| Crystal | System | Functional | Remark | Result |
|---|---|---|---|---|
| SiF4 adsorbed on α-cristobalite SiO2(101) with 4.9 F per nm² | intact molecule, surface coverage 0.61 nm^-2 | r2SCAN+rVV10 | not checked against measurements | adsorption energy (negative if bound) -0.32 eV |
| Si2H6(ads) on NiSi2(111) with Si termination and a precoverage of 15.6 Si/nm² | slab area 1.15 × 10⁻¹⁴ cm² per cell | optB88-vdW//rev-vdW-DF2 | the same calculation in rev-vdW-DF2 missed its lab check on clean surfaces | adsorption energy (negative if bound) -0.39 eV; change in adsorption energy from the clean surface (positive if weaker) 0.05 eV |
| RuCl4 adsorbed on the Ru(0001) surface precovered with 5.9 × 10^14 Cl atoms/cm² | slab area 1.02 × 10⁻¹⁴ cm² per cell | rev-vdW-DF2 | this method missed its lab check on clean surfaces; an adsorbed state may be short-lived | adsorption energy (negative if bound) -2.92 eV |
| SiH3Cl_ad on the Si termination of tetragonal MoSi2(112) already bearing F adatoms at an areal density of 16.9 nm⁻² | slab area 1.24 × 10⁻¹⁴ cm² per cell | RPBE//rev-vdW-DF2 | the same calculation in rev-vdW-DF2 missed its lab check on clean surfaces; the surface itself rearranges; the layer has a lower arrangement that the search missed; may include a further rebuilding of the surface | adsorption energy (negative if bound) 0.15 eV; change in adsorption energy from the clean surface (positive if weaker) 0.01 eV |
| N2 adsorbed on Mo(110) precovered with 2.9 (CH3)3CN per nm² | 1.75 nm² cell | optB88-vdW//rev-vdW-DF2 | the same calculation in rev-vdW-DF2 missed its lab check on clean surfaces | adsorption energy (negative if bound) -1.37 eV |
| Ru(tmm)(CO)3 adsorbed on Al-terminated RuAl(100) precovered with 16.1 H per nm² | 1.61 nm² cell, tmm: trimethylenemethane | rev-vdW-DF2 | this method missed its lab check on clean surfaces | adsorption energy (negative if bound) -2.21 eV; change in adsorption energy from the clean surface (positive if weaker) -0.68 eV |
| atomic Br adsorbed on Si(111), with one H on each top Si atom | adsorbate density 0.87 nm^-2 | RPBE-D3//r2SCAN+rVV10 | not checked against measurements | adsorption energy (negative if bound) -0.97 eV; adsorption energy (against half a free Br2 molecule) 0.14 eV |
| Ir(Me-amd)(CO)2 adsorbed on Ir(111) precovered with 23.6 B per nm² | 1.61 nm² cell, Me-amd: N,N'-dimethylacetamidinate | rev-vdW-DF2 | this method missed its lab check on clean surfaces; the surface itself rearranges; the layer rearranges into a higher form than its reference, and a lower one may exist; the search may have missed a lower arrangement of the layer | adsorption energy (negative if bound) -3.22 eV; change in adsorption energy from the clean surface (positive if weaker) 0.17 eV |